First-principles data

| compound | space group | case | theory | remark | surface energy [J/m2] | measured |
|---|---|---|---|---|---|---|
| CNCl | Pmmn | (110) surface | r²SCAN | - | 0.03 | - |
| ZrAsSe(011) surface | Immm, #71 | - | r2SCAN+D4 | - | 0.62 | - |
| α-ferric oxide(0001) surface | - | - | r2SCAN+U | - | 1.40 | Fe2O3 (R-3c): mean surface energy 1.357 J/m² |
| ZrPd2Pt(001) surface | Cmcm, #63 | - | r²SCAN | - | 1.65 | - |
| Ni4Si3(100) surface | I-43d, #220 | treated as non-magnetic | r²SCAN | perhaps lowered by a distortion | 1.07 | - |
| Ca15CrMn2Bi6N6(102) surface | P4/mmm, #123 | - | r2SCAN+rVV10 | - | 1.10 | - |
| Zr2TiO6(102) surface | I4_1/amd, #141 | - | r²SCAN | - | 0.93 | - |
| BaReO3(10-10) surface | P6_3/mmc, #194 | - | r²SCAN | - | 1.27 | - |
| Ni12Al11Si | P3 | (01-11) surface, no spin | r²SCAN | - | 2.04 | - |
| LiBe4H3(BH4)6(100) surface | P-4, #81 | - | r²SCAN | perhaps lowered by a distortion | 0.06 | - |
| BeBrF(310) surface | Pbcm, #57 | - | r2SCAN+rVV10 | - | 0.10 | - |
| V9TlSn2(11-21) surface | P-3c1, #165 | - | r²SCAN | - | 1.99 | - |
| Zr2GaC(0001) surface | P6_3/mmc, #194 | - | r²SCAN | - | 1.92 | - |
| MnRu3(221) surface | Pm-3m, #221 | - | r²SCAN | - | 2.51 | - |
| Li3Be2(PO4)F4(100) surface | I-4, #82 | - | r²SCAN | - | 0.61 | - |
| ScTiFe3Si(10-13) surface | P6_3mc, #186 | - | r²SCAN | - | 2.28 | - |